Computed values

silylated SiO2 (α-cristobalite, (101) face) with 2.4 –OSi(CH₃)₃ and 2.4 residual OH per nm², C atom (in C6H10; bonded to 2 H and 2 C; one of 2 alike) of reacted 3-hexyne (turned into C7H13 (with CH3 from the slab, on Si)), surface coverage 0.61 nm⁻² | r²SCAN ΔSCF on r²SCAN+rVV10 geometries (remark: not checked against measurements; one of several forms of this termination; other products may be lower) | core-level C 1s binding-energy shift (relative to C bonded to 2 H and 2 C in gaseous hexyne): -2.12 eV | initial-state part of the C 1s shift (relative to C bonded to 2 H and 2 C in gaseous hexyne): -0.98 eV | final-state (screening) part of the C 1s shift (relative to C bonded to 2 H and 2 C in gaseous hexyne): -1.14 eV
uncovered (0001) face of ruthenium, C atom (in C3H9Si; bonded to 3 H and Si, and to Ru of the surface; one of 2 alike) of reacted SiHMe3 (split into C3H9Si (on Ru) and H (on Ru)), surface coverage 0.99 nm⁻² | r²SCAN ΔSCF on r²SCAN+rVV10 geometries (remark: not checked against measurements; other products may be lower) | core-level C 1s binding-energy shift (relative to C bonded to 3 H and Si in gaseous SiHMe3, after adding the adsorbate-free surface's work function): -1.26 eV | initial-state part of the C 1s shift (relative to C bonded to 3 H and Si in gaseous SiHMe3, after adding the adsorbate-free surface's work function): 1.67 eV | final-state (screening) part of the C 1s shift (relative to C bonded to 3 H and Si in gaseous SiHMe3, after adding the adsorbate-free surface's work function): -2.93 eV
monoclinic hafnia, carbon–carbon complex (C_O–C_O), charge 0, on the O site with 4 Hf at 2.14 to 2.25 Å and the O site with 3 Hf at 2.04 to 2.14 Å, atom: C with 1 C at 1.39 Å and 3 Hf at 2.16 to 2.39 Å, part of the defect | HSE06 ΔSCF on r²SCAN geometries (remark: such values missed their lab check) | ΔEB(C 1s) relative to C_i (q = +4): -9.13 eV